With PET-OMat-S+D3(BJ) (machine-learned potential), we obtain for ordered CaAuAs0.25P0.75 [Imm2] a polycrystalline shear modulus in the Voigt-Reuss-Hill approximation of 37.96 GPa, an aggregate Young's modulus Y (VRH) of 97.89 GPa, a highest Γ-point phonon frequency of the simulation cell of 318.8 cm^-1, an energy relative to the composition-weighted average of CaAuAs and CaAuP in their P63mc forms of 3.732 meV atom⁻¹, a VRH Poisson's ratio of 0.289 and a polycrystalline P-wave velocity of 4.127 km/s.

With DFT (PBEsol), we obtain for Al3GaGeAs2Se [Cm] a polycrystalline shear modulus in the Voigt-Reuss-Hill approximation of 35.34 GPa, an aggregate Young's modulus Y (VRH) of 89.70 GPa, a highest Γ-point phonon frequency of the simulation cell of 374.9 cm^-1, an energy relative to the composition-weighted average of Ga4GeAs2Se and Al4GeAs2Se in their I-42m forms of 0.900 meV atom⁻¹, a VRH Poisson's ratio of 0.269 and a polycrystalline P-wave velocity of 5.261 km/s.

With DFT (r2SCAN), we obtain for BeO [P63/m] a polycrystalline shear modulus in the Voigt-Reuss-Hill approximation of 105.1 GPa, an aggregate Young's modulus Y (VRH) of 263.6 GPa, a second-order elastic constant C11 of 298.7 GPa, a second-order elastic constant C12 of 112.0 GPa and a second-order elastic constant C13 of 104.2 GPa. In experiments on BeO (P63mc), the Young's modulus is 310 GPa (ceramic). In experiments on BeO (wurtzite, P63mc), the shear modulus is 165.33 GPa (298 K, Hill average of single-crystal elastic constants, ultrasonic pulse).

With DFT (PBEsol), we obtain for cubic antiperovskite Mg3NSb a polycrystalline shear modulus in the Voigt-Reuss-Hill approximation of 64.64 GPa, an aggregate Young's modulus Y (VRH) of 154.3 GPa, a second-order elastic constant C11 of 153.4 GPa, a second-order elastic constant C12 of 49.11 GPa and a second-order elastic constant C44 of 74.62 GPa.

Calculations on WRh4 [I4/mmm] with MACE-MPA-0 (machine-learned potential) yield a polycrystalline shear modulus in the Voigt-Reuss-Hill approximation of 143.6 GPa, an aggregate Young's modulus Y (VRH) of 366.2 GPa, a second-order elastic constant C11 of 497.9 GPa, a second-order elastic constant C12 of 124.2 GPa, a second-order elastic constant C13 of 193.7 GPa and a second-order elastic constant C33 of 428.2 GPa.

With PET-OMat-S (machine-learned potential), we obtain for Ba2Cd6BiSb [Amm2] a polycrystalline shear modulus in the Voigt-Reuss-Hill approximation of 14.82 GPa, an aggregate Young's modulus Y (VRH) of 38.90 GPa, a VRH Poisson's ratio of 0.313, a polycrystalline P-wave velocity of 2.807 km/s, a polycrystalline transverse sound velocity of 1.465 km/s and a Debye temperature derived from elastic moduli of 155.7 K.

Calculations on Bi2SO6 [Ccce] with MACE-MPA-0 (machine-learned potential) yield a polycrystalline shear modulus in the Voigt-Reuss-Hill approximation of 40.91 GPa, an aggregate Young's modulus Y (VRH) of 111.1 GPa, a VRH Poisson's ratio of 0.358, a polycrystalline P-wave velocity of 4.963 km/s, a polycrystalline transverse sound velocity of 2.333 km/s and a Debye temperature derived from elastic moduli of 329.1 K.

Calculations on BaCaAgAuBi2 [C2/m] with PET-OMat-S (machine-learned potential) yield a polycrystalline shear modulus in the Voigt-Reuss-Hill approximation of 19.71 GPa, an aggregate Young's modulus Y (VRH) of 50.36 GPa, a highest Γ-point phonon frequency of the simulation cell of 163.4 cm^-1, an energy relative to the composition-weighted average of BaCaAu2Bi2 and BaCaAg2Bi2 in their P-3m1 forms of 2.670 meV atom⁻¹, a VRH Poisson's ratio of 0.278 and a polycrystalline P-wave velocity of 2.795 km/s.

With PET-OMAD-S (machine-learned potential), we obtain for K2AgRhH6 [P-3m1] a polycrystalline shear modulus in the Voigt-Reuss-Hill approximation of 13.07 GPa, an aggregate Young's modulus Y (VRH) of 33.40 GPa, a second-order elastic constant C11 of 35.75 GPa, a second-order elastic constant C12 of 11.94 GPa, a second-order elastic constant C13 of 3.69 GPa and a second-order elastic constant C33 of 148.4 GPa.

With rev-vdW-DF2, we obtain for SiSb2S4 [R-3m] a polycrystalline shear modulus in the Voigt-Reuss-Hill approximation of 26.94 GPa, an aggregate Young's modulus Y (VRH) of 65.64 GPa, a second-order elastic constant C11 of 100.4 GPa, a second-order elastic constant C12 of 24.50 GPa and a second-order elastic constant C13 of 20.19 GPa.

Calculations on ordered CaCdSi0.5Ge0.5 [Imma] with DFT (PBEsol) yield a polycrystalline shear modulus in the Voigt-Reuss-Hill approximation of 34.43 GPa, an aggregate Young's modulus Y (VRH) of 85.57 GPa, a highest Γ-point phonon frequency of the simulation cell of 243.1 cm^-1, an energy relative to the composition-weighted average of CaCdGe and CaCdSi in their P4/nmm forms of 0.263 meV atom⁻¹, a VRH Poisson's ratio of 0.242 and a polycrystalline P-wave velocity of 4.529 km/s.

With MACE-MPA-0 (machine-learned potential), we obtain for KTlGe2Br6 [R3] a polycrystalline shear modulus in the Voigt-Reuss-Hill approximation of 3.21 GPa, an aggregate Young's modulus Y (VRH) of 8.27 GPa, a second-order elastic constant C11 of 12.16 GPa, a second-order elastic constant C12 of 6.18 GPa, a second-order elastic constant C13 of 4.50 GPa and a second-order elastic constant C33 of 7.20 GPa.

Calculations on ordered Cd0.2Hg0.8Te [I-4m2] with PET-MAD-S 1.6 (machine-learned potential) yield a polycrystalline shear modulus in the Voigt-Reuss-Hill approximation of 8.89 GPa, an aggregate Young's modulus Y (VRH) of 24.72 GPa, a second-order elastic constant C11 of 54.80 GPa, a second-order elastic constant C12 of 23.21 GPa, a second-order elastic constant C13 of 35.15 GPa and a second-order elastic constant C33 of 43.31 GPa. Experiment gives Cd0.2Hg0.8Te (alloy, F-43m) a Young's modulus of 48.1 GPa (single crystal, (111) face, Bridgman-grown).

With PET-OMat-S (machine-learned potential), we obtain for BAl3P3Sb [Amm2] a polycrystalline shear modulus in the Voigt-Reuss-Hill approximation of 49.12 GPa, an aggregate Young's modulus Y (VRH) of 122.8 GPa, a VRH Poisson's ratio of 0.250, a Vickers hardness (empirical model) of 7.418 GPa, a polycrystalline P-wave velocity of 6.863 km/s and a polycrystalline transverse sound velocity of 3.964 km/s.

Calculations on Ba2Ga2TaNbO10 [P-1] with MACE-MPA-0 (machine-learned potential) yield a polycrystalline shear modulus in the Voigt-Reuss-Hill approximation of 42.86 GPa, an aggregate Young's modulus Y (VRH) of 114.1 GPa, a highest Γ-point phonon frequency of the simulation cell of 841.3 cm^-1, a VRH Poisson's ratio of 0.332, a polycrystalline P-wave velocity of 5.395 km/s and a polycrystalline transverse sound velocity of 2.708 km/s.

Calculations on BeAlGaTe3Se [P1] with B3LYP+SOC yield a polycrystalline shear modulus in the Voigt-Reuss-Hill approximation of 24.91 GPa, an aggregate Young's modulus Y (VRH) of 60.66 GPa, a highest Γ-point phonon frequency of the simulation cell of 431.6 cm^-1, an energy relative to the composition-weighted average of BeAl2Te3Se and BeGa2Te3Se in their P1 forms of 1.040 meV atom⁻¹, a VRH Poisson's ratio of 0.218 and a polycrystalline P-wave velocity of 3.843 km/s.

With PET-OMAD-S (machine-learned potential), we obtain for TiIrAuCu [Pmmm] a polycrystalline shear modulus in the Voigt-Reuss-Hill approximation of 80.37 GPa, an aggregate Young's modulus Y (VRH) of 213.2 GPa, a VRH Poisson's ratio of 0.327, a polycrystalline P-wave velocity of 4.621 km/s, a polycrystalline transverse sound velocity of 2.345 km/s and a Debye temperature derived from elastic moduli of 323.0 K.

Calculations on Fr2AsOCl5 [I4mm] with DFT (PBEsol) yield a polycrystalline shear modulus in the Voigt-Reuss-Hill approximation of 5.60 GPa, an aggregate Young's modulus Y (VRH) of 14.42 GPa, a second-order elastic constant C11 of 17.94 GPa, a second-order elastic constant C12 of 5.57 GPa, a second-order elastic constant C13 of 9.13 GPa and a second-order elastic constant C33 of 19.77 GPa.

With SevenNet-l3i5 (machine-learned potential), we obtain for B2Al2N3As [Pmm2] (remark: doubtful: it relaxed to a cell whose proportions differ from the given one's by over 8%) a polycrystalline shear modulus in the Voigt-Reuss-Hill approximation of 56.58 GPa, an aggregate Young's modulus Y (VRH) of 149.3 GPa, a VRH Poisson's ratio of 0.320, a polycrystalline P-wave velocity of 7.383 km/s, a polycrystalline transverse sound velocity of 3.802 km/s and a Debye temperature derived from elastic moduli of 584.3 K.

With SevenNet-l3i5 (machine-learned potential), we obtain for Ru2CuAl3 [Cmmm] a polycrystalline shear modulus in the Voigt-Reuss-Hill approximation of 63.46 GPa, an aggregate Young's modulus Y (VRH) of 170.9 GPa, a VRH Poisson's ratio of 0.346, a polycrystalline P-wave velocity of 6.149 km/s, a polycrystalline transverse sound velocity of 2.982 km/s and a Debye temperature derived from elastic moduli of 419.6 K.

Calculations on K3Lu3Se2S4 [C2/m] with PET-MAD-S 1.6 (machine-learned potential) yield a polycrystalline shear modulus in the Voigt-Reuss-Hill approximation of 27.93 GPa, an aggregate Young's modulus Y (VRH) of 69.24 GPa, a highest Γ-point phonon frequency of the simulation cell of 267.5 cm^-1, an energy relative to the composition-weighted average of KLuSe2 and KLuS2 in their P-3m1 forms of 5.307 meV atom⁻¹, a VRH Poisson's ratio of 0.240 and a polycrystalline P-wave velocity of 4.061 km/s.

Calculations on NaAgCdS2 [P3m1] with DFT (PBEsol) yield a polycrystalline shear modulus in the Voigt-Reuss-Hill approximation of 14.71 GPa, an aggregate Young's modulus Y (VRH) of 39.08 GPa, a second-order elastic constant C11 of 79.12 GPa, a second-order elastic constant C12 of 41.57 GPa, a second-order elastic constant C13 of 18.38 GPa and a second-order elastic constant C33 of 47.55 GPa.

With SevenNet-l3i5 (machine-learned potential), we obtain for HgHfO3 [R-3c] a polycrystalline shear modulus in the Voigt-Reuss-Hill approximation of 69.88 GPa, an aggregate Young's modulus Y (VRH) of 184.8 GPa, a highest Γ-point phonon frequency of the simulation cell of 730.3 cm^-1, a VRH Poisson's ratio of 0.323, a polycrystalline P-wave velocity of 5.007 km/s and a polycrystalline transverse sound velocity of 2.563 km/s.

With PET-OMAD-S (machine-learned potential), we obtain for Mg3CdSe4 [P-43m] a polycrystalline shear modulus in the Voigt-Reuss-Hill approximation of 12.30 GPa, an aggregate Young's modulus Y (VRH) of 33.93 GPa, a highest Γ-point phonon frequency of the simulation cell of 288.3 cm^-1, an energy relative to the composition-weighted average of MgSe and CdSe in their F-43m forms of 2.000 meV atom⁻¹, a VRH Poisson's ratio of 0.379 and a polycrystalline P-wave velocity of 4.018 km/s.

Calculations on ordered In0.4Ga0.4Al0.2Sb [I-4m2] with DFT (PBEsol) yield a polycrystalline shear modulus in the Voigt-Reuss-Hill approximation of 25.45 GPa, an aggregate Young's modulus Y (VRH) of 64.84 GPa, a second-order elastic constant C11 of 86.04 GPa, a second-order elastic constant C12 of 21.19 GPa, a second-order elastic constant C13 of 36.02 GPa and a second-order elastic constant C33 of 71.15 GPa.

With SevenNet-0 (machine-learned potential), we obtain for RbGaC2O6 [R-3] a polycrystalline shear modulus in the Voigt-Reuss-Hill approximation of 23.64 GPa, an aggregate Young's modulus Y (VRH) of 60.28 GPa, a second-order elastic constant C11 of 124.1 GPa, a second-order elastic constant C12 of 31.50 GPa, a second-order elastic constant C13 of 24.33 GPa and a second-order elastic constant C33 of 44.47 GPa.

Calculations on La2CdCu [Amm2] with PET-OMat-S (machine-learned potential) yield a polycrystalline shear modulus in the Voigt-Reuss-Hill approximation of 12.87 GPa, an aggregate Young's modulus Y (VRH) of 35.02 GPa, a VRH Poisson's ratio of 0.361, a polycrystalline P-wave velocity of 2.963 km/s, a polycrystalline transverse sound velocity of 1.382 km/s and a Debye temperature derived from elastic moduli of 152.6 K.

With MACE-MPA-0 (machine-learned potential), we obtain for Ti3N4 [C2/m] a polycrystalline shear modulus in the Voigt-Reuss-Hill approximation of 136.7 GPa, an aggregate Young's modulus Y (VRH) of 335.8 GPa, a VRH Poisson's ratio of 0.228, a polycrystalline P-wave velocity of 9.396 km/s, a polycrystalline transverse sound velocity of 5.575 km/s and a Debye temperature derived from elastic moduli of 832.4 K.

With PET-OMat-S (machine-learned potential), we obtain for Ta2NbV3C3 [P3m1] a polycrystalline shear modulus in the Voigt-Reuss-Hill approximation of 87.01 GPa, an aggregate Young's modulus Y (VRH) of 230.0 GPa, a second-order elastic constant C11 of 391.2 GPa, a second-order elastic constant C12 of 122.8 GPa, a second-order elastic constant C13 of 130.8 GPa and a second-order elastic constant C33 of 385.4 GPa.

Calculations on TiNb3 [Fm-3m] with MACE-MPA-0 (machine-learned potential) yield a polycrystalline shear modulus in the Voigt-Reuss-Hill approximation of 6.61 GPa, an aggregate Young's modulus Y (VRH) of 19.51 GPa, a second-order elastic constant C11 of 170.4 GPa, a second-order elastic constant C12 of 114.9 GPa, a second-order elastic constant C44 of 0.95 GPa and a VRH Poisson's ratio of 0.476. Measurements on Ti0.25Nb0.75 (alloy, Im-3m) find a Young's modulus of 104 GPa (298 K, dynamic impact).

Calculations on Ag2TlGaSSe3 [P1] with DFT (PBEsol) yield a polycrystalline shear modulus in the Voigt-Reuss-Hill approximation of 15.60 GPa, an aggregate Young's modulus Y (VRH) of 42.67 GPa, a VRH Poisson's ratio of 0.368, a polycrystalline P-wave velocity of 3.466 km/s, a polycrystalline transverse sound velocity of 1.585 km/s and a Debye temperature derived from elastic moduli of 181.0 K.

With DFT (PBEsol), we obtain for Cs2TiTeO6 [Fm-3m] a polycrystalline shear modulus in the Voigt-Reuss-Hill approximation of 63.68 GPa, an aggregate Young's modulus Y (VRH) of 166.9 GPa, a second-order elastic constant C11 of 178.2 GPa, a second-order elastic constant C12 of 130.6 GPa and a second-order elastic constant C44 of 120.0 GPa.